PBEsol on HSE06 geometries gives interstitial H (charge -1; 7.5 Å into the Si0.75Ge0.25 from the Si0.75Ge0.25/SiO2 interface at the channel's lower face; nearest its centre are H at 0.0 Å, Si at 1.6 Å and Ge at 2.4 Å) in a stack of HfO2/SiO2 on Si0.75Ge0.25(001) strained to Si (remark: atoms' shifts narrowly missed their lab check; one small model of the interface; the alloy is an ordered stand-in) an initial-state Si 2p core-electron binding energy shift (ΔCEBE) induced by the defect on one atom lying 4.5 Å from its centre, the higher in value of 2 classes at that radius of -0.15 eV.

transition-state theory on r2SCAN+rVV10 predicts that HfCl4 adsorbed on Si0.5Ge0.5(100)-(2×1) slab with one H adsorbed on each atom of the surface dimers (lateral cell area: 1.22 nm²) (remark: not checked against measurements; one random arrangement of the alloy) has an Arrhenius activation energy Ea,des for desorption of the intact molecule, T = 250 °C of 0.40 eV, a log10 A (s⁻¹), molecular desorption, 250 °C of 16.3, a decadic logarithm of the molecular desorption rate constant in s⁻¹ at 150 °C of 11.4, a decadic logarithm of the molecular desorption rate constant in s⁻¹ at 250 °C of 12.4 and a decadic logarithm of the molecular desorption rate constant in s⁻¹ at 350 °C of 13.0.

harmonic transition-state theory on r2SCAN+rVV10//rev-vdW-DF2 gives the reaction Ru(C6H6)(chd)* → Ru(cyclo[CH2CHCHCHCHCH])(C6H6)* + H* on Ru(0001) precovered with 1.3 chd per nm² (1.59 nm² cell, chd: 1,3-cyclohexadiene) (remark: the same calculation in rev-vdW-DF2 missed its lab check on clean surfaces' barriers; the search may have missed a lower arrangement of the layer; may be too fast, as any rise to the separated fragments isn't counted) a 200 °C forward rate constant, log10(k/s⁻¹) of 2.7, a 300 °C forward rate constant, log10(k/s⁻¹) of 4.5 and a 400 °C forward rate constant, log10(k/s⁻¹) of 5.7.

HSE06 predicts that a Ce-for-Al substitution in w-AlN (remark: not checked against measurements) has a full width at half maximum of the emission band at 300 K for electron capture at charge +1 of 0.63 eV.

rev-vdW-DF2 gives CH3 on N-terminated ε-TaN(10-11) (remark: this method missed its lab check) an adsorption energy (negative values indicate binding) of -2.75 eV and a ΔE_form (ref. CH4(g) and H2(g)) of -0.29 eV.

RPBE//rev-vdW-DF2 predicts that the elementary step CH3F* + * → CH3* + F* on NiSi2(111) with Si termination (remark: not checked against measurements) has a reaction energy with each species adsorbed separately of -2.52 eV.

harmonic transition-state theory on rev-vdW-DF2 gives the H-transfer step from adsorbed CHCHC(CHC)CHCH to the Co(0001) surface, CHCHC(CHC)CHCH* → CHCHC(CHC)CHC* + H* (remark: this method missed its lab check on barriers) a 200 °C forward rate constant, log10(k/s⁻¹) of 9.1, a 300 °C forward rate constant, log10(k/s⁻¹) of 9.8, a 400 °C forward rate constant, log10(k/s⁻¹) of 10.4 and a 300 °C reverse rate constant per site at unit coverages, log10(k/s⁻¹) of 9.0.

HSE06 (partly with r2SCAN force constants) + T-matrix and Boltzmann transport gives a Mn-for-Si substitution in beta-Si3N4 (RTA at 300 K, q = -2, S = 5/2, n_def = 1×10²⁰ cm⁻³, without phonon–carrier scattering) (remark: the same calculation in r2SCAN missed its lab check on dopants that give free carriers; the defect's scattering is probably a little low; leaves out scattering by the defect's spin or reorientation; may not be converged in the phonon mesh; this method makes the pure crystal's conductivity far too high) a frequency below which phonons contribute 50% of κL of 2.6 THz and a Λph at 50% cumulative κph of 520 nm.

r2SCAN predicts that a Zn atom (bonded to 5 O; 3.36 Å from the defect) at interstitial H (charge -1; as H on metal; nearest metals Ga at 1.5 Å, Ga at 2.3 Å, Zn at 2.5 Å, Zn at 3.0 Å and Ga at 3.1 Å) in amorphous multicomponent oxide with In, Ga and Zn cations in a mole ratio of 1:1:4 (remark: not checked against measurements; a learned potential made the glass; usually not the lowest form at this charge; without the cell's charged background, about 0.2 eV higher per unit of positive charge; with the core hole its sign may differ) has an initial-state zinc 1s core-electron binding energy minus its mean value in the film without defects of -0.23 eV and an initial-state ΔBE(Zn 1s) vs. the same atom without the defect of -0.10 eV.

PBEsol + non-self-consistent spin-orbit coupling on rescaled r2SCAN geometries gives a substrate-free layer, 0.46 nm thick, parallel to the (111) plane of cubic Mo in Im-3m (5 monolayers, 300 K, transport along [10-1]) (remark: not checked against measurements; very sensitive to the Fermi level) a ballistic conductance per unit width for a Fermi level shift of -0.2 eV of 4.24 G₀/nm, a ballistic conductance per unit width for a Fermi level shift of -0.1 eV of 4.90 G₀/nm, a ballistic conductance per unit width for a Fermi level shift of +0.1 eV of 0.957 G₀/nm and a ballistic conductance per unit width for a Fermi level shift of +0.2 eV of 1.25 G₀/nm.

PBE0-D3(BJ)//ωB97X-D3(BJ) gives dissociative electron attachment to gas-phase HfCl4(CO) producing HfCl4⁻ and CO (remark: not checked against measurements) an Eth (thermochemical, 0 K) of -0.84 eV.

HSE06 ΔSCF on r2SCAN+rVV10 geometries predicts that a Si atom (in SiH2; bonded to 2 H, and to 2 O of the surface) of reacted SiH2Cl2 (split into SiH2 (on O) and 2 × Cl (on Zr)) on surface-hydroxylated m-ZrO2(-111) (4.5 OH_br/nm²) (adsorbed at an areal density of 0.75/nm²) (remark: not checked against measurements; other products may be lower) has a ΔBE(Si 2p3/2) vs. Si bonded to 2 H and 2 Cl in SiH2Cl2(g) of -2.47 eV.

r2SCAN ΔSCF on HSE06 geometries predicts that an O atom (bonded to 2 Si at 1.62 to 1.65 Å with an angle of 137°; 2.0 Å from the defect's centre; 1.9 Å into the amorphous SiO2 from the interface) at a Si dangling bond (backed by three O) with added F (charge 0; 2.9 Å into the amorphous SiO2 from the interface) in a stack of SiO2 film on the Si(001) substrate (remark: atoms' shifts narrowly missed their lab check; one small model of the interface) has an O 1s BE shift vs. the same atom without the defect of 0.38 eV.

LAK gives rhombohedral SrCu2Ga in R-3m (remark: not checked against measurements) a ρλ along the a axis at constant λ of 9.08 ×10⁻¹⁶ Ω m², a resistivity–mean free path product for transport along c, constant-λ approximation of 52.8 ×10⁻¹⁶ Ω m² and a ρλ averaged over directions at constant λ of 12.5 ×10⁻¹⁶ Ω m².

HSE06 on r2SCAN+rVV10 geometries gives polar orthorhombic (Pca21) HfO2 with Ca on 3.12% of the cation sites and compensating vacancies on 1.56% of the O sites ((111) film biaxially strained by -3%, one Hf31CaO63 SQS, P reversal in 32 f.u., lowest path found, path unconstrained) a calculated band gap (at the transition state) of 5.32 eV.

r2SCAN+rVV10 predicts that HCl adsorbed on graphite(0001) (adsorbed without dissociation, 0.77/nm²) (remark: not checked against measurements) has an E_ads (negative for stable adsorption) of -0.18 eV.